Computed values

| Crystal | Space group | System | Functional | Remark | Ionization potential [eV] |
|---|---|---|---|---|---|
| SiGe | C2/c | (001) surface, 9.6 Å film, hydrogen-capped | DFT (r2SCAN) | - | 4.5 |
| Na3Ag2Cl5 | Immm | (010) surface, 11.0 Å film | DFT-PBE | - | 5.2 |
| SnSeS | P1 | 2D sheet, 1-layer slab | PBE+D3(BJ) | doubtful | 6.3 |
| Cu<sub>2</sub>AlGaO<sub>4</sub>(11-20) surface | P-3m1 | 7.4 Å thick film | DFT-PBE | - | 4.7 |